Computed values

crystal  symmetry  case  functional  result  experimental value
NaGaTeO5  C2/c  gap: HSE06, wavelength: 589, thickness: 500  an independent-particle absorption spectrum (r2SCAN, shifted to HSE06's gap)  computed absorption onset relative to the band gap 0.67 eV; n at 589 nm 1.81; birefringence at a wavelength of 589 nm 0.013  -
As4Te3S3  Pmc21  -  an independent-particle absorption spectrum (r2SCAN, shifted to HSE06's gap)  computed absorption onset relative to the band gap 0.04 eV; birefringence at a wavelength of 589 nm 0.687; n at 589 nm 5.14  -
calcite-type iron borate  -  gap: own, wavelength: 1150, thickness: 200  r2SCAN+U  computed absorption onset relative to the band gap 0.08 eV; computed EP at the smallest direct gap 0.06 eV; n at 1150 nm 2.20; birefringence at a wavelength of 1150 nm 0.077  refractive index = 2.1 (calcite type, single crystal, at 525 nm)
Ca2H4Pd  I4/mmm  gap: own, wavelength: 589, thickness: 500  DFT (r2SCAN)  computed absorption onset relative to the band gap 0.60 eV; computed EP at the smallest direct gap 3.26 eV; birefringence at a wavelength of 589 nm 0.090  -
strontium yttrium niobate  P2_1/c  gap: HSE06, wavelength: 589, thickness: 500  an independent-particle absorption spectrum (r2SCAN, shifted to HSE06's gap)  computed absorption onset relative to the band gap 0.20 eV; n at 589 nm 2.05; birefringence at a wavelength of 589 nm 0.011  -
HgTeO3  P-1  gap: HSE06, wavelength: 589, thickness: 500  an independent-particle absorption spectrum (r2SCAN, shifted to HSE06's gap)  computed absorption onset relative to the band gap 0.29 eV; n at 589 nm 2.21; birefringence at a wavelength of 589 nm 0.048  -
Al2GaSb3  Cc  gap: HSE06, wavelength: 1550, thickness: 500  an independent-particle absorption spectrum (r2SCAN, shifted to HSE06's gap)  computed absorption onset relative to the band gap 0.27 eV; n at 1550 nm 3.37; birefringence at a wavelength of 1550 nm 0.006  -
ordered Sb2Se2.625S0.375  P-1  -  an independent-particle absorption spectrum (r2SCAN, shifted to HSE06's gap)  computed absorption onset relative to the band gap 0.07 eV; birefringence at a wavelength of 589 nm 1.669; n at 589 nm 5.39  -
Mg2S3Zn  Cmc2_1  -  an independent-particle absorption spectrum (r2SCAN+rVV10, shifted to G0W0's gap)  computed absorption onset relative to the band gap 0.04 eV  -
scheelite-type hafnium germanate  -  -  an independent-particle absorption spectrum (r2SCAN, shifted to HSE06's gap)  computed absorption onset relative to the band gap 0.23 eV; birefringence at a wavelength of 589 nm 0.051; n at 589 nm 2.03  -
O9Ti2V4  P-3c1  gap: HSE06, wavelength: 540, thickness: 500  an independent-particle absorption spectrum (r2SCAN+U, shifted to HSE06's gap)  computed absorption onset relative to the band gap 0.01 eV; n at 540 nm 2.75; birefringence at a wavelength of 540 nm 3.076  -